* NaFeP (sodium iron phosphide) (P4/nmm), (101) surface, t_film = 16.4 Å: optPBE-vdW work function 4.2 eV